Simulation summary

According to PBEsol, a (010) surface slab of TiPt2 (about 8 Å thick) has a density of states within about 0.2 eV of the Fermi level of 1.114 states/eV per atom. At the r2SCAN level, In4GeS3 in No. 59 shows a density of states within about 0.4 eV of the Fermi level of 0.225 states/eV per atom. At the HSE06 level, the TiPtGa(11-20) surface in No. 194 (8.7 Å film) shows a work function of 4.83 eV. According to PBEsol, ordered In0.2Ga0.8Sb in No. 82 (remark: without LO-TO splitting) has a highest zone-center phonon of 214 cm⁻¹. At the GAM level, AgNi3PdSn in No. 160 shows a volume of 14.9 Å³ per atom. At the MACE-MPA-0+D3(BJ) (machine-learned potential) level, Mg2Al2Se3Te2 in No. 164 shows a lowest optical phonon at the zone centre (negative if imaginary) of 30.24 cm⁻¹. According to HISS, the YZr2Ga(001) surface in No. 63 (8.3 Å film) (remark: doubtful: it includes the strain energy of another functional's geometry) has a surface energy of 1.45 J/m². According to PBEsol, the Co4InS8(001) surface in No. 216 (14.4 Å film) has a mean distance to the nearest neighbour of 2.214 Å, a distance between the film's outermost nuclei of 12.50 Å and a shortest distance between two atoms of 2.109 Å. At the r2SCAN level, CaLa2Pd2 in No. 127 shows a lattice constant a of 8.072 Å, a lattice constant c of 4.159 Å, a density of 6.505 g/cm³, a mean distance to the nearest neighbour of 3.085 Å and a shortest distance between two atoms of 2.997 Å. According to PBEsol, Cu2CdGeSSe3 in No. 8 has a volume of 21.8 Å³ per atom. According to DD-RSH-CAM, a neutral vacancy on the O sublattice (3-fold site) in Cs4Sb2O5 in No. 8 (44-atom cell) has a calculated widest gap near the Fermi level of 3.647 eV and a calculated gap between filled and empty levels of 3.647 eV. At the PBE0 level, BaMg2As2O8 in R-3 shows a calculated widest gap near the Fermi level of 6.468 eV and a calculated gap between filled and empty levels of 6.468 eV. At the r2SCAN level, the RhCo(110) surface in No. 99 (7.4 Å film) (remark: doubtful) shows a work function of 4.66 eV. According to HISS, the MgPbSSe(11-20) surface in No. 187 (4.0 Å film) has an ionization energy of 6.09 eV. According to HSE06, InAl2Ga2BP6 in No. 8 has a mean distance from Ga to its 4 nearest neighbours of 2.386 Å and a mean distance from Al to its 4 nearest neighbours of 2.347 Å. According to SOGGA, a neutral vacancy on the In sublattice (site 1 of 3) in Au4In5Sn3 in No. 42 (24-atom cell) has a density of states within about 0.4 eV of the Fermi level of 0.350 states/eV per atom. According to HSE12s, the Pd4AuZn5(110) surface in No. 123 (8.1 Å film) (remark: doubtful: it includes the strain energy of another functional's geometry) has a surface energy of 1.24 J/m². According to LDA, the (11-20) surface of BaGa2Ge2 in P-3m1 (10.8 Å film) has a surface energy of 0.67 J/m². At the SOGGA level, NiSbAs in No. 31 shows a density of states within about 0.4 eV of the Fermi level of 0.416 states/eV per atom. According to HSE06, Ca on the Sr site (site 1 of 2) in Sr2Cu in No. 62 (1 in 16) has a density of states within about 0.4 eV of the Fermi level of 0.686 states/eV per atom. At the r2SCAN level, Ga12Al9Ge2P19 in No. 1 (middle pair) shows a shortest distance between the two Ge atoms of 5.474 Å. At the r2SCAN level, the (110) surface of Nb8W in I4/mmm (20.8 Å film) shows a calculated band gap of 0.00 eV. At the PET-OMAD-S (machine-learned potential) level, the AgSn4Se5(110) surface in No. 87 (13.0 Å film) shows a surface energy of 0.38 J/m². At the HSE06 level, a neutral vacancy on the Pd sublattice in SrPdIn in No. 187 (36-atom cell) shows a density of states within about 0.4 eV of the Fermi level of 0.540 states/eV per atom.